compound	case	functional	remark	result
initially bare Si(100), with buckled dimers (p(2×2)), after adsorbing 8.5 H per nm²	reaction 1/2 H2(g) → H(surface), 1.18 nm² cell	rev-vdW-DF2//r2SCAN+rVV10	r2SCAN+rVV10 missed its lab check on metals; a rebuilt layer, which a real surface needn't reach	mean reaction energy (from zero up to this coverage) -0.77 eV; mean reaction energy (from 6.8 per nm² up to this coverage) -0.08 eV
amorphous HfO$_2$ after F-for-OH substitution at 3.3 nm⁻², from an initial OH coverage of 6.7 nm⁻²	reaction OH(surface) + 1/2 F2(g) → F(surface) + 1/2 O2(g) + 1/2 H2(g), in-plane supercell area: 1.20 nm2	r2SCAN+rVV10	not checked against measurements; a rebuilt layer, which a real surface needn't reach; one patch of a glass that a learned potential made	mean reaction energy (from zero up to this coverage) -0.87 eV